## gas-phase conversion of TaI₅ to Ta(HCOO)I₄ via protonolysis by HCOOH with release of HI
PBE0-D3(BJ)//ωB97X-D3(BJ) results
remark: the same calculation in ωB97M-V missed its lab check on transition metals' reaction enthalpies
ΔH_r(T = 298 K): -10.7 kJ mol⁻¹

## α-quartz SiO₂, (Fᵢ–Ge_Si) defect complex, charge -1, atom: O with 1 Si at 1.62 Å and 1 Ge at 1.79 Å, 1.8 Å from the defect
PBEsol ΔSCF on r²SCAN geometries results
remark: such values missed their lab check
O 1s core-level shift relative to the perfect crystal: -1.86 eV